interstitial W in PSG, P/Si = 0.125, charge +3, Fermi level at mid-gap, mean over cells' lowest sites by r2SCAN (remark: not checked against measurements; the glass is a bond-switching model) -> solution energy (against bulk W) 8.07 eV, solution energy (against a free W atom) 0.14 eV
silicon, nearest-neighbor Ge<sub>Si</sub>–F<sub>i</sub> pair, net spin 1 μB at charge 0 and 0 μB at charge -1, in a metastable form at charge 0 by DD-r2SCAN (remark: one charge is never the lowest (negative U); the pair isn't bound at some charges; from an extrapolated curve; such barriers missed their lab check, and real ones can be far lower) -> Marcus capture barrier (electron capture at charge 0) 1.43 eV, classical capture barrier from the configuration-coordinate curves (hole capture at charge -1) 0.01 eV, Marcus capture barrier (hole capture at charge -1) 0.01 eV
In vacancy decorated with 2 H atoms near the amorphous HfO<sub>2</sub>/amorphous In<sub>2</sub>O<sub>3</sub> interface, 0.8 Å into the amorphous In2O3 from interface 1 by HSE06 (remark: one site in one model; a metastable level; the glass itself may hold the carrier; involves a charge at which the stack's own anions bond to each other; this method missed its lab check) -> transition level above valence band of amorphous In2O3 (+1/0) 1.50 eV
gas-phase reaction between RuO<sub>4</sub> and H<sub>2</sub>S yielding the addition product RuO<sub>3</sub>(OH)(SH) by ωB97X-D3(BJ) (remark: a species has a lower, rearranged form; a ground state's spin is unsure) -> Hirshfeld charge on the Ru in the product 0.94 e
amorphous oxide of In and Zn in the atomic ratio 1:2, O atom (neighbours Zn at 1.99 Å (which has 4 O), Zn at 2.09 Å (4 O), In at 2.10 Å (5 O), In at 2.25 Å (6 O); 1.68 Å from the defect) at an O vacancy (charge +2; the missing O was bonded to 2 In and 2 Zn; nearest metals Zn at 1.9 Å, In at 1.9 Å, Zn at 2.0 Å, In at 2.5 Å and Zn at 3.0 Å) by LAK with a full core hole on r2SCAN geometries (remark: such values missed their lab check; a learned potential made the glass) -> shift of the onset of the O K-edge absorption (relative to the same atom without the defect) -0.76 eV, shift of the centroid of the O K-edge absorption (relative to the same atom without the defect) -0.22 eV
isolated Zn adatom on single-layer MoSe<sub>2</sub> by transition-state theory on r2SCAN+rVV10 (remark: this method missed its lab check on barriers; only a scale, as the barrier is under 3 kT) -> rate per path of hopping in the easiest direction (25 °C) 3.4e+11 s⁻¹, rate per path of hopping in the easiest direction (100 °C) 4.1e+11 s⁻¹, rate per path of hopping in the easiest direction (250 °C) 5.1e+11 s⁻¹, rate per path of hopping in the easiest direction (400 °C) 5.7e+11 s⁻¹
the reaction N2H4* → 2 NH2* on Mo(110) precovered with 3.6 PF3 per nm², 1.12 nm² cell by harmonic transition-state theory on r2SCAN+rVV10//rev-vdW-DF2 (remark: the same calculation in rev-vdW-DF2 missed its lab check on clean surfaces' barriers; any barrier to entering the layer is left out) -> log10 of the reaction probability per collision from the gas (300 °C, if the layer doesn't block it) 0.0
the reaction HCOOH* → HCOO* + H* on Ir(211) precovered with 9.1 CO per nm², 1.09 nm² cell by optB88-vdW//rev-vdW-DF2 (remark: not checked against measurements) -> reaction energy (each species adsorbed separately) -0.49 eV
cubic diamond (carbon), Ir<sub>C</sub>, charge 0, spin 1/2, about C3v symmetry, nucleus: C with 4 C at 1.54 to 1.56 Å, 3.08 Å from the atom with the most spin, mean of 3 alike by DD-PBE0 on HSE06 geometries -> isotropic ¹³C hyperfine coupling a 8.42 MHz, axial ¹³C hyperfine coupling b (A∥ = a + 2b) 0.61 MHz, net spin on the atom (in its Voronoi cell) 0.005 electrons
the gas-phase dissociative ionization e⁻ + Cu(dmae)2 → Cu(dmae)⁺ + dmae + 2 e⁻, dmae: 2-dimethylaminoethoxo by PBE0-D3(BJ)//ωB97X-D3(BJ) (remark: not checked against measurements) -> thermochemical threshold energy at 0 K 10.47 eV
acac* + H<sub>2</sub>O<sub>2</sub>* → Hacac* + OOH* on Cu(111), Hacac: acetylacetone (enol), acac: acetylacetonate by harmonic transition-state theory on rev-vdW-DF2 (remark: this method missed its lab check on barriers; a lower minimum lies just before the saddle) -> log10 of the forward rate constant in s⁻¹ (200 °C, per site at unit coverages) 13.0, log10 of the forward rate constant in s⁻¹ (300 °C, per site at unit coverages) 12.8, log10 of the forward rate constant in s⁻¹ (400 °C, per site at unit coverages) 12.4
ruthenium metal (P6<sub>3</sub>/mmc), ordered substitutional alloy with Y occupying 1/16 of the Ru sites, neutral Ru15Y cell of symmetry P-6m2, in tension along [0001], other stresses relaxed by RPBE -> true tensile stress (at 1% tensile strain) 3.81 GPa, true tensile stress (at 2.5% tensile strain) 9.05 GPa, true tensile stress (at 5% tensile strain) 16.4 GPa, true tensile stress (at 7.5% tensile strain) 21.4 GPa, true tensile stress (at 10% tensile strain) 24.2 GPa, true tensile stress (at 12.5% tensile strain) 25.2 GPa